## ordered Ga0.2Al0.8P (space group Cm), neutral Al vacancy (site 3 of 4), 30-atom simulation cell, with respect to the elemental phases
PBEsol results
defect formation energy: 5.13 eV